YZnAsS (space group R-3m) | r²SCAN | average Bader volume of Y: 15.1 Å^3 | average Bader volume of Zn: 15.2 Å^3 | average Bader volume of As: 29.7 Å^3 | average Bader volume of S: 28.0 Å^3